Computed values

| Crystal | Symmetry | System | Functional | Remark | Result |
|---|---|---|---|---|---|
| BeZn4Se2Te3 | Cm | at 1 GPa | hybrid DFT (HSE06) | - | V/N 25 Å³/atom |
| CdPt5Sb | P4/mmm | - | PET-OMat-S (machine-learned potential) | - | V/N 18 Å³/atom |
| ordered AgIn0.5Ga0.5 | P4/mmm | on the lattice of Mg2InGa | r²SCAN+rVV10 | doubtful | average band velocity magnitude at EF 10.69 10⁵ m/s |
| LaAg2 | I4/mmm | - | DFT (PBEsol) | - | V/N 23 Å³/atom |